dehydroxylated pyrophyllite (Al2Si4O11) in P-1, interstitial Al | HSE06 hybrid DFT | acceptor ionization energy (0/−1): 5.44 eV | trap depth Ec − Et (0/−1): 0.67 eV